TASK on r2SCAN geometries gives diamond-structure Ge (Fd-3m) in which Mg replaces 1.56% of the atoms (N_Mg = 6.8×10²⁰ cm⁻³) (periodic charge-neutral doping, pristine r2SCAN lattice constants, SOC not included, using the L-valley conduction band edge) (remark: not checked against measurements) a ΔE on doping of the lowest split VBM level of -0.766 eV, a spectral weight (SW) of the lowest of the levels split from the top of the valence band of 13 %, a dopant-induced energy shift of the second-lowest-lying state split from the valence-band edge of 0.222 eV and a spectral weight of the second-lowest VBM-derived level of 85 %. DFT-HSE06 predicts that Ga on Ge's site next to Sb on Ge's site in rutile GeO2 (P42/mnm) (in its lowest form at each charge) (remark: not checked against measurements) has a lowest eigenvalue of the elastic dipole tensor in charge state 0 (positive for lattice expansion) of 11.1 eV, an intermediate eigenvalue of the elastic dipole tensor in charge state 0 (positive for lattice expansion) of 14.5 eV and a highest principal component of the elastic dipole tensor, P_max (charge state 0, positive for expansion of the host) of 18.6 eV.